monoclinic HfO₂ (P2₁/c), Hᵢ-Fᵢ, net spin 0 μB at charge 0 and 1 μB at charge -1; r2SCAN meta-GGA (remark: one charge is never the lowest (negative U); one charge would lose its carrier to a band; the host also self-traps holes; such energies were too low in their lab check); photon energy of vertical emission on hole capture at charge -1, if radiative 4.00 eV